Computed values

[scalar-relativistic r²SCAN] an isolated pair of neutral Mn and Cs atoms, lowest electronic state found, relative to the separate atoms (remark: not checked against measurements): interatomic potential at 2.2 Å = 1.926 eV, interatomic potential at 2.4 Å = 1.064 eV, interatomic potential at 2.6 Å = 0.530 eV, interatomic potential at 2.8 Å = 0.197 eV, interatomic potential at 3 Å = 0.002 eV, interatomic potential at 3.25 Å = -0.105 eV
[r²SCAN + transition-state theory] oxygen vacancy, low-density amorphous InGaZnO4, 4.75 g/cc, S5 (168-atom structural model) (remark: a learned potential made the glass; not checked against measurements; corrected for the glass's own relaxation): Arrhenius E_a of defect diffusivity D, charge +2, 100–400 °C = 1.21 eV, log10 of the frequency factor D_0 for diffusion in cm²/s, charge +2, 100–400 °C = -1.9
[rev-vdW-DF2 with spin-orbit coupling] 5-layer stack of WSe2 in AbA BcB CbC AcA CbC stacking, bottom-up stacking notation, uppercase anions (remark: not checked against measurements): atom-averaged electrostatic potential of layer 2 minus that of layer 1 (counting from the bottom) = -41.7 mV, atom-averaged electrostatic potential of layer 3 minus that of layer 2 (counting from the bottom) = 0.0 mV, atom-averaged electrostatic potential of layer 4 minus that of layer 3 (counting from the bottom) = 50.5 mV, atom-averaged electrostatic potential of layer 5 minus that of layer 4 (counting from the bottom) = -59.6 mV
[HSE06] LaCu2Ge2 in I4/mmm, r2SCAN structure: ⟨v_F⟩ = 9.53 ×10⁵ m/s
[r²SCAN+rVV10] shorted FeCAP made of (001)-oriented Pca21 Hf0.5Zr0.5O2 and (111)-oriented, titanium-terminated TiN electrodes, 10 cation planes thick, ordered alloy, rock-salt TiN strained to fit the film, abrupt single-domain model, polarization counted from cubic fluorite, at the interface that the polarization points away from (remark: not checked against measurements; the film became distorted at an interface): interlayer spacing between the last cation layer of the film and the first electrode layer = 2.77 Å, out-of-plane buckling of the electrode's atomic layer adjacent to the film = 0.17 Å, Q_Bader/A of the electrode's nearer half = 6.13 e/nm², Bader atomic charge averaged over the film's outermost O atoms = -1.40 e, furthest extent of the film's oxygen beyond its last cation layer towards the electrode = 1.67 Å
[ωB97M-V//ωB97X-D3(BJ)] the gas-phase dissociation Ni(CO)3(CNMe)⁻ → Ni(CO)3⁻ + CNMe, CNMe: methyl isocyanide (remark: not checked against measurements; the double hybrid and the other functionals disagree; the ion is at best metastable; a dipole-bound anion wouldn't show in this basis): reaction energy for dissociation at 0 K = 0.01 eV
[ωB97X-D3(BJ)] gaseous SiF2ClI, name: chlorodifluoroiodosilane: zero point energy (ZPE) = 0.250 eV, lowest harmonic wavenumber ν̃_min = 131 cm^-1, highest vibrational frequency in the harmonic approximation = 979 cm^-1
[ωB97M-V/C-PCM//B3LYP-D4] aqueous cleavage of the Si-O bond of Si(CH3)3-OSi(OH)3 (a cluster model of a silylated oxide or low-k film) by F⁻ with NH4⁺, 3 more waters included explicitly, 1 mol dm⁻³ etchant with its components already associated, proceeds associatively (remark: this method missed its lab check; the change with temperature is unreliable): log10 of the per-bond transition state theory rate in s⁻¹ at 80 °C with 1 M preformed etchant complex = -2.1
[r²SCAN+rVV10] (2×1) reconstruction of clean Si(001), band of the twist of GeH2 bonded to Ge and Si (one mode per cell) at the reacting site after the step Ge2H6(g) → Ge2H5* + H* (at neighbouring atoms of two dimers in one row (bare Si and bare Si)), 2.4 nm² supercell (remark: not checked against measurements; this method's intensities are noisy on Si and Ge, and weak ones by twofold or more; the product may have lower forms): integrated IR absorption intensity per cell, polarised along the surface normal = 0.9 km/mol
[r²SCAN+rVV10//rev-vdW-DF2] dissociation of adsorbed CH3 into CH2* and H* on Si-terminated NiSi2(111) (remark: the same calculation in rev-vdW-DF2 missed its lab check): forward activation barrier from the adsorbed reactant = 2.01 eV
[r²SCAN + transition-state theory with r²SCAN vibrations] Al3Nb in I4/mmm, no. 139, point defect Al_i, D0₂₂ phase (remark: this method missed its lab check on diffusion in compounds): base-10 logarithm of the point-defect diffusivity (cm²/s) at 300 °C for migration within the basal plane = -12.4
[PBE0-D3(BJ)/SMD//B3LYP-D4] Ge–H bond rupture by F⁻(aq) in the Ge model cluster Ge(GeH3)F2–H, associative attack at 1 molar etchant, with 3 more water molecules included explicitly (remark: this method missed its lab check): reactant-complex free energy at 25 °C, referenced to the free reactants = 32.9 kJ/mol, free energy of intermediate 1 (adduct) at 25 °C with respect to the separated reactants = 10.6 kJ/mol, Gibbs energy at 25 °C of the second transition state, where the germanium–oxygen bond forms, referenced to infinitely separated reactants = 69.1 kJ/mol, second-intermediate free energy referenced to the free reactants (adduct, 25 °C) = 64.3 kJ/mol, Gibbs energy of the third transition state relative to the separated reactants (Ge-H breaks and 3 H transfers, 25 °C) = 134.6 kJ/mol, relative free energy of the product complex (PC) at 25 °C, with the sum of the isolated reactants set to zero = -11.2 kJ/mol
[harmonic transition-state theory on RPBE//rev-vdW-DF2] dissociation of adsorbed CH3CH2CH3 into CH3CH2CH2* and H* on Si-terminated TaSi2(10-12): 300 °C reverse rate constant per site at unit coverages, log10(k/s⁻¹) = 1.4, log10 of the probability of reaction per surface impingement from the gas at 300 °C = -17.5
[HSE06 on r²SCAN geometries] 3C-SiC (F-43m) with In on 6.25% of the Si sites (3.0×10²¹ cm⁻³), periodic array of neutral dopants, at the undoped r2SCAN lattice, no spin-orbit coupling (remark: not checked against measurements; its carriers are neither clearly free nor bound; the valence band edge is ill-defined): doping-induced shift of the lowest VBM-derived level = -0.635 eV, spectral weight of the lowest VBM-derived level = 26 %, energy of the second-lowest VBM-derived level in the doped crystal relative to the undoped VBM = 0.366 eV, weight of the second-lowest split VBM level in the spectral function = 67 %
[r²SCAN+rVV10] (001)-oriented polar orthorhombic Hf0.5Zr0.5O2 (space group Pca2_1) between short-circuited (110)-oriented molybdenum electrodes, 6 cation planes thick, ordered alloy, bcc Mo strained to fit the film, abrupt single-domain model, polarization counted from cubic fluorite, at the interface that the polarization points away from (remark: not checked against measurements): interlayer spacing between the last cation layer of the film and the first electrode layer = 2.78 Å, out-of-plane buckling of the electrode's atomic layer adjacent to the film = 0.27 Å, Q_Bader/A of the electrode's nearer half = 3.03 e/nm², Bader atomic charge averaged over the film's outermost O atoms = -1.24 e, furthest extent of the film's oxygen beyond its last cation layer towards the electrode = 1.47 Å
[RPBE-D3//r²SCAN+rVV10] H2S/wurtzite ZnO(10-10) adsorption system, fluorinated surface with 11.9 fluorine atoms/nm², not dissociated, surface concentration 0.75E14 cm-2 (remark: not checked against measurements; the surface is metastable, as it has a lower form; a bond of the surface opens): adsorption energy (negative if bound) = -0.80 eV
[ωB97M-V/SMD//B3LYP-D4 with 12 explicit outer waters plus a DLPNO-CCSD(T) correction found without them] dissociation of aqueous [Nb(C4H4O6)(OH)3(H2O)] into [NbO(C4H4O6)(OH)2]⁻, H⁺ and H2O, ligand, in any protonation state: L-tartrate (remark: the same calculation in ωB97M-V/SMD missed its lab check; the method's mean absolute error on like measurements is 1.9 log units): pKa value at 25 °C = 0.2
[r²SCAN+rVV10] SiMe3F adsorbed on amorphous SiO2 with 4.1 OH per nm², not dissociated, surface concentration 0.69E14 cm-2 (remark: one small patch, and a learned potential made the glass; the surface is metastable, as it has a lower form): min. d(H···F), H-bond with surface O-H as the donor = 1.92 Å, largest Si-F bond length change upon adsorption = 0.036 Å
[LAK on r²SCAN geometries] amorphous In-Ga-Zn oxide (In:Ga:Zn = 1:2:1), H atom (no metal; nearest O at 2.42 and 2.93 Å; H at 0.748 Å) at an O vacancy holding two H (charge +1; as H2; the missing O was bonded to 1 In, 1 Ga and 1 Zn; nearest metals Ga at 2.0 Å, Zn at 2.0 Å, In at 2.9 Å, Ga at 3.1 Å and Ga at 3.2 Å) (remark: a learned potential made the glass; this form is never the stable one in HSE06): s-projected atomic spin population (PAW sphere) = 0.001 electrons
[ωB97X-D3(BJ)] transition state of the gas-phase abstraction Ir(EtCp)(chd) + H → Ir(cyclo[C(CHCH3)CHCHCHCH])(chd) + H2, doublet path; chd: 1,3-cyclohexadiene: magnitude of ν_imag = 1381 cm^-1, sum of Hirshfeld atomic charges Σq over the fragment from reactant 1 = 0.03 e, N_α − N_β on the first reactant fragment = 0.54
[r²SCAN on HSE06 geometries] sinoite (Si2N2O), point defect Ti_Si, charge -2, spin 1, about C1 symmetry, nucleus: N with 2 Si at 1.64 Å and 1 Ti at 2.08 Å, 2.08 Å from the atom with the most spin (remark: this charge is never the stable one; the ground state is unsure): ¹⁴N NQCC = 1.17 MHz, Voronoi spin population of the atom = 0.052 electrons
[r2SCAN] GaN, Mg_Ga–v_N pair, defect charge of +2: q_Bader(N) averaged over 3 atoms 2.4 Å from the defect center = -1.74 e, q_Bader(Ga) averaged over 2 atoms 2.9 Å from the defect center = 1.47 e, Q_Ga (Bader, single atom at r = 3.0 Å from the defect centre) = 1.50 e, q_Bader(Ga) averaged over 2 atoms 3.3 Å from the defect center = 1.63 e, q_Bader(N) averaged over 3 atoms 3.4 Å from the defect center = -1.59 e, q_Bader(Ga) averaged over 2 atoms 3.7 Å from the defect center = 1.62 e
[B2GP-PLYP-D3(BJ)//ωB97X-D3(BJ)] gas-phase dissociative electron attachment e⁻ + i-C3F7OCH3 → CF3CF(O)CF3⁻ + CH3, parent molecule: heptafluoroisopropyl methyl ether (remark: not checked against measurements): thermodynamic threshold energy at 0 K = -0.68 eV
[harmonic transition-state theory on optB88-vdW//rev-vdW-DF2] the reaction cyclo[CH(SiCl3)CHCHCHCH]* → (Cp)* + SiCl3* on Si-terminated hexagonal MoSi2(10-11) (remark: the same calculation in rev-vdW-DF2 missed its lab check on barriers): log₁₀ of the forward rate constant k_f (s⁻¹) at 200 °C = -5.1, log₁₀ of the forward rate constant k_f (s⁻¹) at 300 °C = -1.8, log₁₀ of the forward rate constant k_f (s⁻¹) at 400 °C = 0.6, 300 °C reverse rate constant per site at unit coverages, log10(k/s⁻¹) = -0.5, log10 of the probability of reaction per surface impingement from the gas at 300 °C = -8.3
[ωB97M-V/SMD//B3LYP-D4] the aqueous cleavage of the Si-Ge bond of Si(GeH3)(OH)2-GeH3 (a cluster model of SiGe) by water (helped by HF), 3 further explicit waters, etchant at 1 mol/L, direct path with no adduct (remark: this method missed its lab check; the change with temperature is unreliable; ωB97M-V's barriers for Ge and SiGe are far above those from measured etch rates): activation free energy at 80 °C (largest rise from the reactants or any earlier minimum) = 97.5 kJ/mol, log₁₀(k_TST/s⁻¹) per bond (80 °C, [etchant] = 1 M) = -1.6
[RPBE on r²SCAN+rVV10 geometries] single Co atom on Se-deficient freestanding monolayer InSe, one Se atom removed from the top surface (remark: not checked against measurements; from below, a trap on the path costs more to leave): penetration barrier from above, relative to the landing site = 0.80 eV, energy barrier for penetration through the sheet from below, measured from the landing site = 0.43 eV
[HSE06 on r²SCAN geometries] amorphous oxide of In and Zn in the atomic ratio 1:5, O atom (bonded to 3 In and 1 Zn; 2.89 Å from the defect) at an O vacancy holding two H (charge +2; as one H on metal and a hydroxyl; the missing O was bonded to 1 In and 3 Zn; nearest metals Zn at 1.9 Å, Zn at 2.2 Å, In at 2.3 Å, Zn at 2.8 Å and Zn at 3.1 Å) (remark: such values missed their lab check; a learned potential made the glass): ¹⁷O quadrupole coupling C_Q (eQV_zz/h) = 3.16 MHz
[optB88-vdW//rev-vdW-DF2] reaction Ir(MeCp)(chd)* → Ir(cyclo[CH2CHCHCHCHCH])(MeCp)* + H* on Ir(111) precovered with 7.4 O per nm², 1.61 nm² cell, chd: 1,3-cyclohexadiene (remark: the same calculation in rev-vdW-DF2 missed its lab check on clean surfaces' barriers; an adsorbed state may be short-lived): forward activation barrier from the adsorbed reactant = 0.32 eV
[HSE06] N vacancy with added 2 F near the interface of Si3N4 on Si(001), 0.1 Å from interface 1 on the Si side (remark: one site in one model; this method missed its lab check): isotropic 29Si hyperfine splitting constant of the atom bearing the most spin density, in the 0 charge state = -260.3 MHz
[r²SCAN ΔSCF on r²SCAN+rVV10 geometries] OH-terminated anatase TiO2(001) (4.7 terminal OH nm⁻²), C atom (in C9H21O6Ti; bonded to 3 H and C; one of 6 alike) of the adsorbed product of the step O-Ti(OiPr)3* + O3 → O-Ti(OiPr)2(OCMe2-OOOH)* (earlier: Ti(OiPr)4 binds at O-H and loses OiPr as iPrOH), at a coverage of 0.78/nm² (remark: its lab check passed, but had no case like this; the real surface's full reconstruction is left out; the product may have lower forms): binding energy E_b of the carbon 1s level with respect to the vacuum level of the surface without adsorbates (calibrated to one measured line) = 289.94 eV
[PBE0-D3(BJ)] gas-phase reaction Si(nPr)Cl3 + HF → Si(nPr)FCl2 + HCl: reaction enthalpy ΔH_r at T = 298 K = -40.4 kJ/mol, reaction entropy at 298 K and 1 bar = 2 J/(mol K)
[rev-vdW-DF2] cyclo-CCCHCHCCHCHCH adsorbed on Rh(111): q_ads (Bader) = -0.49 e, adsorption-induced work function shift Δφ for a surface area of 1.01 nm² per adsorbate = -1.08 eV, highest harmonic vibrational frequency of the adsorbate = 3074 cm^-1